compound	space group	functional	result
Y2Ir3Ga	#194	DFT-r2SCAN	elastic constant C11 306 GPa; elastic constant C12 109 GPa; elastic constant C13 116 GPa; elastic constant C33 288 GPa; elastic constant C44 47.7 GPa
NaTlCd2O4	#139	DFT-r2SCAN	r2SCAN band gap before spin-orbit correction 0.14 eV
Zr2CoZn	#123	DFT-r2SCAN	real part of the dielectric function at 633 nm 4.7; absorptive part ε_2 of the complex permittivity for 633 nm light 23
NaTl2Sc3F12	#166	DFT-r2SCAN	electron effective mass in the ab plane 2.1 m_0; effective electron mass in the c direction 0.62 m_0
Sc2ZrRh3	#65	DFT-r2SCAN	R(450 nm) 32 %; R(550 nm) 40 %; R(633 nm) 51 %; R(650 nm) 52 %
Y2Ga5	#12	DFT-r2SCAN	mean Bader effective charge Q_B of Y 1.62 e; mean Bader effective charge Q_B of Ga -0.65 e
Mn2PtTe6	#162	r²SCAN+rVV10	log-log slope of magnetic moment versus volume 0.55; incompressibility K 33.8 GPa
Ni2GaSe2S	#9	DFT-r2SCAN	Ni 3d projected DOS at the Fermi level (states/eV per Ni atom) 0.21; Ga 4s projected DOS at the Fermi level (states/eV per Ga atom) 0.004; Ga 4p projected DOS at the Fermi level (states/eV per Ga atom) 0.011; Se 4p projected DOS at the Fermi level (states/eV per Se atom) 0.023; S 3p projected DOS at the Fermi level (states/eV per S atom) 0.050
β-Cu3V2O8	-	DFT-r2SCAN	bulk modulus divided by modulus of rigidity 1.81; longitudinal speed of sound 5.45 km/s; shear wave velocity 3.07 km/s; average sound velocity 3.42 km/s; Debye temperature (Θ_D) 451 K; amorphous limit of the lattice thermal conductivity 1.3 W/m-K
Li2NpF8	#139	DFT-r2SCAN	nearest-neighbour bond length d(Np–F) 2.11 Å; nearest-neighbour bond length d(Li–F) 2.23 Å
Hf2Co12P7	P-6	DFT-r2SCAN	modulus of elasticity in shear 120 GPa; Young's modulus E 308 GPa; Poisson coefficient 0.28; D_calc 8.94 g/cm³; incompressibility K 236 GPa; universal anisotropy index (5G_V/G_R + K_V/K_R − 6) 0.01
Pt9Al2Sn	P4/mmm	DFT-r2SCAN	resistivity–mean free path product along the worst axis 31.1 ×10⁻¹⁶ Ω m²